DFT results

## orthorhombic KNbO3 (#38), Hf_K, x_Hf = 25%
r²SCAN+rVV10 results
remark: doubtful: the moment doesn't fit the electron count, so bands are partly filled on this k-mesh
net spin moment of the cell: 1.254 μB
largest spin moment on one atom: 0.175 μB

## orthorhombic Ga2NiSc(010) surface (#63), 4.7 Å thick
r²SCAN results
surface energy: 1.48 J/m²

## tetragonal F4PdSr (#140), K_Sr, substitution level 1/4
N12 results
net spin moment of the cell: 1 μB
largest spin moment on one atom: 0.210 μB

## monoclinic Cd4MgS3SeTe (#6)
HSE06 results
volume: 27.6 Å³ per atom

## tetragonal CaZn11 (#141), Mg_Zn (site 1 of 3), substitution level 1/22
HSE06 results
density of states within about 0.4 eV of the Fermi level: 0.180 states/eV per atom

## orthorhombic Au4Ga3La2Si (#21), Cd_Au (site 1 of 3), substitution level 1/12
r²SCAN results
substitution energy: 0.53 eV

## Ba2Ag4Zn3Ga (P-4m2), neutral Ag vacancy (site 2 of 3), 30-atom cell
HSE12s results
density of states within about 0.4 eV of the Fermi level: 0.476 states/eV per atom

## triclinic PS4Sr(110) surface (#2), 10.8 Å thick
PBEsol results
calculated band gap: 2.20 eV